Calculated properties

CrNi3S4 in P-43m by HSE06 (remark: doubtful) -> maximum site-projected spin moment 1.571 μ_B
MgLa2MnO6(11-20) surface in R-3, 11.0-Å-thick slab by HISS (remark: doubtful: the result may have an error that comes from the set-up or the analysis) -> maximum site-projected spin moment 2.723 μ_B
AgCu2 in P-3m1, (11-20) surface, 4.0 Å film by HSE06 (remark: doubtful) -> work function φ 4.29 eV
Pb4S3Se in P21/m by PET-OMat-S (machine-learned potential) -> bulk elastic modulus 49 GPa
Ti6CSb in R-3, point defect Bi(Sb), 1-in-4 replacement by r2SCAN -> lattice parameter a 8.024 Å, unit-cell edge length c 7.034 Å, average distance from the dopant site to its 12 nearest neighbors 2.977 Å, relative change in volume per atom 0.666 %
Zr3Pd2Al in P4/mmm by PET-MAD-S 1.6 (machine-learned potential) (remark: doubtful: it relaxed to a cell whose proportions differ from the given one's by over 8%) -> lowest ω_opt(Γ) (< 0 if imaginary) 75.35 cm^-1
Rb2PdCl4F2 in C2/m, point defect Ba(Rb), 1-in-8 replacement by N12 (remark: doubtful: the moment doesn't fit the electron count, so bands are partly filled on this k-mesh) -> total magnetization of the cell 0.555 μ_B, maximum site-projected spin moment 0.069 μ_B
SnZnO2(010) surface in Pm, 8.5-Å-thick slab by HSE06 -> computed electronic band gap 1.98 eV